We ran PBEsol ΔSCF on r2SCAN+rVV10 geometries on an N atom (bonded to 2 C and Si, and to Si of the surface) of intact adsorbed SiMe3(NMe2) on pristine CoSi2(111) terminated by a complete Si–Co–Si triple layer (areal coverage of 0.91 per square nanometer) (remark: its lab check passed, but had no case like this) and found that its N 1s XPS peak position on a Fermi-referenced binding-energy scale calibrated with one measured line is 399.73 eV.

When the gas-phase reaction GaEt3(NH2Me) → GaEt3 + MeNH2 is calculated with a collision-limit estimate on ωB97M(2)//PBE0-D3(BJ) (remark: not checked against measurements), the log10 of an upper bound on the high-pressure rate constant in s⁻¹ at 200 °C is 9.4, the log10 of an upper bound on the high-pressure rate constant in s⁻¹ at 300 °C is 10.9 and the log10 of an upper bound on the high-pressure rate constant in s⁻¹ at 400 °C is 12.0.

We ran r2SCAN+rVV10 on a parallel bilayer of CdI2-type CaCl2 on InSe in AbbA BcA stacking (stacking notation starts at the bottom, capitals mark anions, common in-plane lattice imposed on the layers) (remark: not checked against measurements) and found that its energy of the top of the valence band measured from the vacuum level on the upper side, at 0.22 of the distance from Γ to K is -6.102 eV, its VBM weight on layer 1 from the bottom is 98 %, its VBM weight on layer 2 from the bottom is 2 %, its CBM energy at the Γ point referenced to the top-surface vacuum level is -4.136 eV, its CBM weight on layer 1 from the bottom is 98 % and its CBM weight on layer 2 from the bottom is 2 %.

We ran harmonic transition-state theory on RPBE//rev-vdW-DF2 on BF* → B* + F* on Rh(111) and found that its log10 of the rate constant of the forward reaction in s⁻¹ at 200 °C is -15.5, its log10 of the rate constant of the forward reaction in s⁻¹ at 300 °C is -10.5, its log10 of the rate constant of the forward reaction in s⁻¹ at 400 °C is -7.1 and its log10 of the reverse rate constant in s⁻¹ at 300 °C, per site at unit coverages is 8.6.

When WAlB [Cmcm] (r2SCAN structure, axes c < a < b) is calculated with r2SCAN, the ρ₀λ product along a (constant mean free path approximation) is 14.1 ×10⁻¹⁶ Ω m², the resistivity–mean free path product for transport along b, constant-λ approximation is 53.1 ×10⁻¹⁶ Ω m², the ρ₀λ product along c (constant mean free path approximation) is 24.2 ×10⁻¹⁶ Ω m² and the resistivity-mean free path product ρλ in the constant-λ approximation (from the orientationally averaged conductivity) is 22.9 ×10⁻¹⁶ Ω m².

We ran HSE06 ΔSCF on r2SCAN geometries on a N vacancy defect adjacent to Ga-site Mg in gallium(III) nitride (charge +2, atom: Mg with 3 N at 1.96 to 1.97 Å, part of the defect) (remark: such values missed their lab check, which had only other elements; the frozen core may make Mg's shifts 10 to 20% too large) and found that its Mg 2p XPS chemical shift vs. Mg on the Ga site (q = -1) is 2.10 eV.

When an O atom (bonded to 2 Ga and 1 Zn; to 1 In, 1 Ga and 1 Zn without the defect; 2.31 Å from the defect) at interstitial H (charge -1; as H on metal; nearest metals In at 1.7 Å, Zn at 1.9 Å, Ga at 2.3 Å, Ga at 2.9 Å and In at 3.3 Å) in amorphous In-Ga-Zn oxide (In:Ga:Zn = 1:3:2) is calculated with HSE06 on r2SCAN geometries (remark: such values missed their lab check; a learned potential made the glass; usually not the lowest form at this charge), the NQCC C_Q for ¹⁷O is 3.54 MHz.

We ran LAK + defect scattering theory on interstitial N in osmium monosilicide [Pm-3m, #221] (remark: not checked against measurements; spin-orbit coupling would change it) and found that its residual resistivity per atomic percent in the dilute limit is 18.6 μΩ cm per at.%.

When the reaction Mo(PhEt)2 → C16H19Mo* + H* (by C-H scission; Mo(PhEt)2 = bis(ethylbenzene)molybdenum) at a full inhibitor layer of butanal (bound by butanal → C4H7O* + ½ H2; 4.0 per nm²), less one molecule per cell, on pristine W(110) (1.48 nm² supercell, gas pressure 10 Pa) is calculated with transition-state theory on rev-vdW-DF2//r2SCAN+rVV10 (remark: not checked against measurements; with estimated vibrations), the Arrhenius activation energy referenced to the adsorbed state at 250 °C is 0.32 eV, the log10 of the first-order rate constant for reaction of the adsorbed species, in s⁻¹, at 250 °C is 8.5, the log10 of the rate constant of the reverse reaction in s⁻¹ at 250 °C is 4.5 and the base-10 logarithm of the reactive sticking coefficient, 250 °C is -2.6.

When a W atom (in F5W; bonded to 5 F, and to O of the surface) of the adsorbed product of the step O-H* + WF6 → O-WF5* + HF on (0001)-oriented α-Al2O3 with its surface hydroxylated to 15.3 bridging OH per nm² (areal coverage of 0.73 per square nanometer) is calculated with HSE06 ΔSCF on r2SCAN+rVV10 geometries (remark: its lab check passed, but had no case like this; its calibration, in a metal, may not carry over; the product may have lower forms; less sure, as electrons probably drifted into a level that the hole pulls down; functionals disagree widely; less sure for a transition metal in a compound), the W 4f7/2 binding energy (referenced to the vacuum level of the adsorbate-free surface, calibrated to one measured line) is 42.05 eV.

When an O atom (bonded to 1 In, 1 Ga and 1 Zn at 1.88 to 2.15 Å) in amorphous In-Ga-Zn-O (In:Ga:Zn = 1:1:2) (pristine structure from quench run 3) is calculated with r2SCAN (remark: such values missed their lab check; a learned potential made the glass), the NQCC C_Q for ¹⁷O is 3.90 MHz and the asymmetry parameter of the nuclear quadrupole interaction is 0.05.

When a Cl atom (in Cl4HOSi2; bonded to Si; one of 4 alike) of the adsorbed product of the step O-Si(SiCl3)Cl2* + H2O → O-Si(SiCl3)Cl(OH)* + HCl (earlier: Si2Cl6 binds at O-H and loses Cl as HCl; SiCl3 = trichlorosilyl) on OH-terminated amorphous InGaZnO4 (6.9 OH nm⁻²) (areal coverage of 0.86 per square nanometer) is calculated with r2SCAN on r2SCAN+rVV10 geometries (remark: one small patch, and a learned potential made the glass; the surface is metastable, as it has a lower form; the product may have lower forms), the Bader effective charge of chlorine in the ground state is -0.73 e, the Bader charge on core-ionised Cl, counting the hole's positive charge is 0.03 e, the Bader electrons gained by the adsorbate upon core-hole creation (overestimates the charge transfer) is 0.09 and the spread of the Cl 2p3/2 initial-state shifts across like atoms (highest minus lowest) is 0.28 eV.